First-principles data

Compound	Space group	Case	Functional	Remark	Result
MgO	Fm-3m	Li on Mg's site next to Sc on Mg's site, in its lowest form at each charge	r2SCAN	not checked against measurements	relaxation volume ΔV_rel of the 0 charge state 3.0 Å3; min. slope of formation energy vs. (001) biaxial tensile strain across orientational variants of the defect, charge 0 -47 meV/%; (dE_f/dε_∥)_max over orientations, (001) biaxial strain, tension positive, q = 0 -39 meV/%; dE_f/dε for uniaxial stress ∥ [110] (ε > 0 in tension, q = 0, min. over orientations) -22 meV/%; strain sensitivity of the defect formation energy under [110] uniaxial tensile stress, signed maximum over orientations (q = 0) -17 meV/%
polar orthorhombic hafnia	Pca21, orthorhombic	C substitutional on O, 3-fold Hf-coordinated O site, mean distance 2.10 Å, total magnetic moment 1 μB for q = +1 and 0 μB for q = 0, metastable configuration for q = +1	r2SCAN	such values missed their lab check	Franck–Condon energy E_FC in final charge state +1, from the ground-state geometry of initial charge state 0 1.12 eV; Huang–Rhys factor in charge state +1, starting from the geometry of charge state 0 32; ħΩ (charge +1, +1/0 configuration coordinate) 29 meV; Franck–Condon energy E_FC in final charge state 0, from the ground-state geometry of initial charge state +1 1.06 eV; Huang–Rhys factor in charge state 0, starting from the geometry of charge state +1 32; ħΩ (charge 0, +1/0 configuration coordinate) 27 meV
interstitial N2 in low-density a-InGaZnO4 (5.53 g/cm³)	-	averaged over sites bordering voids	r2SCAN	a learned potential made the glass; not checked against measurements; a lower hop is often missed; one hop doesn't show how mobile it is	lowest E_m (single N2 hop, q = 0) 1.70 eV
clean Rh(100) surface after uptake of 7.0 N atoms/nm²	-	1.15 nm² supercell	r2SCAN+rVV10	from a provisional projection; its electronic state is in doubt; r2SCAN+rVV10's magnetism here may be an artefact	baseline mean ICOHP per surviving Rh–Rh back bond, prior to modification, surface Rh that goes on to bond 2 added N -1.33 eV; mean ICOHP per intact Rh–Rh back bond in the modified surface, surface Rh carrying 2 added N -0.94 eV
zinc-blende ZnS(110), with one H2S for each top Zn, a third of them split into SH and H	-	band of the less bonded S-H stretch of hydrogen-bonded SH2 bonded to Zn (one mode per cell) at the reacting site before the step S-H* + SiMe3(NMe2) → S-SiMe3* + HNMe2, 1.2 nm² cell	rev-vdW-DF2	-	wave number (harmonic) 2347 cm-1
O3* on Ir(111) at an EtCp precoverage of 1.9 nm⁻²	-	supercell area of 1.61 nm²	rev-vdW-DF2	includes a transfer of charge that depends on the cell, and is probably overstated; an adsorbed state may be short-lived; only a state on top of the layer, and a chemisorbed one may have been missed; it may split as it lands	Bader charge on the adsorbate (net) -0.47 e; change in work function due to adsorption 0.96 eV; highest-frequency harmonic mode of the adsorbate 1038 cm-1
gaseous La(C5H4SiMe3)3 (C5H4SiMe3 has SMILES C[Si](C)(C)c1cc[cH-]c1)	-	from the crystal with space group Pbca, 8 formula units per primitive cell	rev-vdW-DF2	-	net dipole moment 1.21 D; d_avg(La–C) 2.838 angstrom
calcium fluoride	Fm-3m, cubic	H in an interstitial position, M_tot = 0 μ_B at q = +1, M_tot = 1 μ_B at q = 0	DD-r2SCAN	one charge is never the lowest (negative U); such values missed their lab check	Franck–Condon energy E_FC in final charge state +1, from the ground-state geometry of initial charge state 0 6.72 eV
indium gallium oxide (amorphous, 1 In per 5 Ga)	-	O atom (bonded to 1 In and 3 Ga at 1.84 to 2.25 Å), quenched, defect-free, sample ID 4	HSE06 on r2SCAN geometries	such values missed their lab check; a learned potential made the glass	¹⁷O quadrupolar coupling constant C_Q 2.19 MHz
indium zinc oxide (amorphous, 1 In per 3 Zn)	-	O atom (bonded to 4 Zn; 2.98 Å from the defect) at an O vacancy (charge +2; the missing O was bonded to 1 In and 3 Zn; nearest metals Zn at 2.4 Å, In at 2.4 Å, Zn at 2.5 Å, Zn at 2.7 Å and Zn at 2.9 Å)	HSE06 on r2SCAN geometries	such values missed their lab check; a learned potential made the glass	¹⁷O quadrupolar coupling constant C_Q -1.84 MHz
*TiF4 → *TiF3 + *F on the Si/Ti-terminated Ti5Si3(0001) facet	-	-	rev-vdW-DF2	this method missed its lab check; the saddle has no imaginary mode on a rigid slab; the program warned about an electronic state	E_TS relative to the gas-phase reactant -2.42 eV
w-aluminum nitride	-	Ag substitutional on Al, charge 0, spin 1, about C1 symmetry, nucleus: Al with 4 N at 1.88 to 1.90 Å, 4.6 Å from the atom with the most spin	DD-PBE0 on HSE06 geometries	-	aluminum-27 nuclear quadrupole coupling eQV_zz/h 3.43 MHz; site spin magnetisation (Voronoi-cell integration) 0.000 electrons
homogeneous gas reaction in which WO2(CH3)Cl and Al(CH3)3 swap ligands to yield WO2(CH3)2 and Al(CH3)2Cl	-	-	ωB97X-D3(BJ)	-	entropy change of the reaction at 298 K and 1 bar 2.9 J/(mol K); zero-point energy correction to the reaction enthalpy 0.4 kJ/mol
bare NiSi(010), in the setting Pnma, whose b is the shortest axis	-	C atom (in C2H6Pt; bonded to 3 H and Pt) of reacted Pt(MeCp)Me3 (split into C2H6Pt (on Ni and Si), C6H7 (on Ni and Si) and CH3 (on Si)), coverage 0.89 per nm²	r2SCAN on r2SCAN+rVV10 geometries	the thin slab distorts; the surface is metastable, as it has a lower form; other products may be lower	ground-state partial charge on C from Bader analysis -0.15 e; C Bader charge (core-hole state, incl. hole charge) -1.08 e; adsorbate Bader electron gain in the core-hole state (overstates charge transfer) 0.82
Co occupying a Si site at the coincidence-site-lattice Σ5 (310)[001] symmetric tilt boundary in fluorite NiSi2	-	Γ = 1/0.92 atoms/nm²	RPBE	not checked against measurements; a lower, rearranged form isn't counted; the fracture surfaces are metastable; the cut leaves faces that lie above the crystal's plain ones	change in Griffith work of interfacial separation per solute atom (Rice-Wang, negative if embrittling), solute at the energetically preferred site on either fracture surface 0.09 eV
uncovered (0001) face of ruthenium	-	band of the Ru-O stretch of O bonded to C and Ru (one mode per cell) at the reacting site after the step CoCp(CO)2 → Co(C5H5)(CO)* + CO*, 1.0 nm² surface cell	r2SCAN+rVV10	the product may have lower forms	average interatomic distance in the bonds that stretch 2.195 angstrom; longitudinal interatomic force constant (Cartesian IFC) of the bond 5.6 eV/Å²; contribution of the assigned motion to the band 74 %
In-Ga-Zn oxide (amorphous, 5:1:6 metal atomic ratio)	-	In atom (bonded to 5 O; 3.73 Å from the defect) at an O vacancy holding two H (charge +2; as one H on metal and a hydroxyl; the missing O was bonded to 4 Zn; nearest metals Zn at 1.9 Å, Zn at 1.9 Å, Zn at 2.0 Å, Zn at 2.0 Å and Ga at 3.6 Å)	r2SCAN	such values missed their lab check, which had only other elements; a learned potential made the glass	nuclear quadrupole interaction constant C_Q(¹¹⁵In) -255 MHz; EFG asymmetry parameter η 0.67
aqueous reaction of HF with ZrF3-NH2 (a model cluster for the oxidised surface of zirconium nitride) that breaks the Zr–N bond	-	extra explicit waters: 3, etchant: 1 M, path: new group binds to the metal first	ωB97M-V/SMD//B3LYP-D4	this method missed its lab check; the metal has fewer neighbors than in many solids, so may react far more easily than its film; the metal may hold too few waters; ωB97M-V's barriers on metals are below measured ones	gas-phase electronic contribution to the activation free energy at 25 °C 38.5 kJ/mol; implicit solvation term in ΔG‡ (25 °C) -16.5 kJ/mol; ΔZPE‡ at 25 °C 11.6 kJ/mol; finite-temperature enthalpy correction to the Gibbs free energy barrier (without ZPVE) at 25 °C -5.1 kJ/mol; entropy term (-TΔS) of the free energy barrier at 25 °C 12.2 kJ/mol
nitrogen-vacancy–oxygen complex near the interface of Al2O3-capped GaN(0001)	-	d = 0.9 Å into GaN, interface 2: N-polar GaN(000-1)/Al2O3	HSE06	one site in one model; shallow levels aren't counted	stable charge state q for E_F anywhere in the GaN band gap 1 e
indium gallium oxide (amorphous, 2 In per 1 Ga)	-	O atom (bonded to 1 In and 2 Ga; 4.00 Å from the defect) at interstitial H (charge -1; as a hydroxyl; nearest metals Ga at 2.4 Å, In at 2.5 Å, In at 2.7 Å, In at 2.9 Å and In at 3.0 Å)	HSE06 on r2SCAN geometries	such values missed their lab check; a learned potential made the glass; the structure isn't a minimum in HSE06; it may ionize in a larger cell; metals trap two of the electrons, and in HSE06 such forms are almost never as stable as charge +1	¹⁷O quadrupolar coupling constant C_Q 3.97 MHz
near-interface N dangling bond with mixed back bonds (two Si, one Ga) for Si3N4 on polar-oriented Al0.25Ga0.75N	-	1.5 Å into the amorphous Si3N4 from interface 1, the metal face, (0001), of Al0.25Ga0.75N against Si3N4, total charge 0, reaction: N-H + H′2 → N-H′ + HH′	r2SCAN+rVV10	one path at one site in one model; not checked against measurements	reactant-state energy measured from the neutral passivated site and a gas-phase H2 molecule at infinite separation 0.67 eV; ΔE_TS relative to a lone neutral passivated DB and H2 gas 2.15 eV; E_final − [E(isolated neutral passivated site) + E(H2, gas)] 0.67 eV
near-interface O vacancy in HfO2/SiO2/strained Si0.75Ge0.25(001) (in-plane lattice constant of Si)	-	1.2 Å into the amorphous SiO2 from interface 1, the upper (001) face of Si0.75Ge0.25 against SiO2, total charge 0, reaction: Si-Si + HF → Si-F + H-Si	r2SCAN+rVV10 + transition-state theory with a kT/h prefactor	one path at one site in one model; may include a change elsewhere in the stack; not checked against measurements	log10 k_f (k_f in s⁻¹, ZPE-corrected) at 125 °C 2.7; log10 k_f (k_f in s⁻¹, ZPE-corrected) at 400 °C 7.1; log10(k_rev/s⁻¹) with zero-point energy correction at 125 °C -27.0; log10(k_rev/s⁻¹) with zero-point energy correction at 400 °C -10.5
reaction Ni(PF3)* → Ni* + PF3* on Ni-terminated δ-Ni2Si(100) (axes b < a < c) precovered with 15.3 Si per nm²	-	supercell area of 1.05 nm²	harmonic transition-state theory on RPBE//rev-vdW-DF2	-	log10(k_1/s⁻¹), forward step, T = 200 °C 1.7; log10(k_1/s⁻¹), forward step, T = 300 °C 3.8; log10(k_1/s⁻¹), forward step, T = 400 °C 5.3; log10 of the backward rate constant in site⁻¹ s⁻¹ at 300 °C and unit coverages 9.7
indium zinc oxide (amorphous, 5 In per 1 Zn)	-	In atom (bonded to 6 O; 3.83 Å from the defect) at an O vacancy (charge 0; the missing O was bonded to 4 In; nearest metals In at 1.9 Å, In at 1.9 Å, In at 2.3 Å, In at 2.4 Å and In at 3.8 Å)	LAK on r2SCAN geometries	such values missed their lab check, which had only other elements; a learned potential made the glass; it may ionize in a larger cell	nuclear quadrupole interaction constant C_Q(¹¹⁵In) 89 MHz
α-aluminum oxide	-	C substitutional on O complexed with a Ge substitutional on Al, charge 0, spin 1/2, about C1 symmetry, nucleus: Ge with 1 C at 1.83 Å and 5 O at 1.88 to 2.09 Å, part of the defect, 1.83 Å from the atom with the most spin	r2SCAN on HSE06 geometries	-	⁷³Ge quadrupolar coupling constant 78.9 MHz; site spin magnetisation (Voronoi-cell integration) 0.009 electrons
dissociation of adsorbed CoH(PF3)4 into adsorbed CoH(PF3)3 and PF3 on mixed Co/Si-terminated CoSi(100) precovered with 20.5 cobalt atoms per nm²	-	supercell area of 1.56 nm²	harmonic transition-state theory on RPBE//rev-vdW-DF2	may include the slab's own magnetism; it may split as it lands; the path may rise further; only an estimate, as no saddle converged; may be too fast, as any rise to the separated fragments isn't counted; further bonds break past the saddle; the reactant is unbound in this method, so this means little	log10(k_1/s⁻¹), forward step, T = 200 °C 9.8; log10(k_1/s⁻¹), forward step, T = 300 °C 10.4; log10(k_1/s⁻¹), forward step, T = 400 °C 10.8
Mo(110)-(2×1)-O (θ = 1/2, 3-fold hollow sites)	-	surface Mo atom (bonded to O and 10 Mo, and to O of the adsorbate; 1.1 Å below the adsorbate-free surface's top heavy atom) beside reacted BuPO3H2 (split into C4H10O3P (on Mo) and H (on O)), surface coverage 0.55 nm⁻²	r2SCAN on r2SCAN+rVV10 geometries	other products may be lower	ground-state partial charge on Mo from Bader analysis 0.58 e; Mo Bader charge (core-hole state, incl. hole charge) 0.14 e
ferroelectric Pca2_1 Hf0.5Zr0.5O2(001) film sandwiched between Ti-terminated TiN(111) electrodes under short-circuit conditions	-	8 cation planes thick, ordered alloy, rock-salt TiN strained to fit the film, abrupt single-domain model, polarization counted from cubic fluorite, with 1/2 O removed and 1/2 N added for each outermost cation at its top interface, polarized away from the top interface, at the interface that the polarization points away from	r2SCAN+rVV10	not checked against measurements; the film became distorted at an interface	distance along the interface normal from the film's last cations to the 1st electrode layer 2.77 angstrom; corrugation of the electrode plane nearest the film 0.15 angstrom; total Bader charge in the interface-side half of the electrode slab 6.80 e/nm²; ⟨q_Bader⟩ of the film's outermost N atoms -1.80 e; ⟨q_Bader⟩ of the film's outermost O atoms -1.38 e; Δz_max of the film's N beyond its outermost cations 1.51 angstrom
GaInS3 quintuple layer of α-In2Se3 type (S-In-S-Ga-S from the top)	-	reference: polar form with bottom tetrahedral metal, reversed-polarization form at its own equilibrium lattice constant	r2SCAN+rVV10	not checked against measurements	E − E_polar 545.43 meV per 5-atom cell
V(N(CH3)2)4 + AlH3 → VH(N(CH3)2)3 + AlH2(N(CH3)2) (gas phase)	-	-	PW6B95-D3(BJ)//ωB97X-D3(BJ)	not checked against measurements	H(products) − H(reactants) at 298 K -0.4 kJ/mol
the gas-phase ion-pair formation e⁻ + WCl5(NiPr2) → WCl5⁻ + NiPr2⁺ (rearranged) + e⁻	-	-	ωB97M-V//ωB97X-D3(BJ)	not checked against measurements; far from the other functionals	thermodynamic energy threshold E_thr at 0 K 2.70 eV
reaction SiH3Cl* → SiH2Cl* + H* on Si-terminated IrSi(011) (axes b < a < c) precovered with 4.4 PF3 per nm²	-	supercell area of 1.57 nm²	optB88-vdW//rev-vdW-DF2	the same calculation in rev-vdW-DF2 missed its lab check on clean surfaces' barriers	E_TS − E_IS, with the adsorbed reactant as initial state 0.30 eV; reverse activation energy relative to the separately adsorbed products 0.77 eV; coverage-induced shift of the transition-state energy from its clean-surface value, both relative to the gas phase 0.28 eV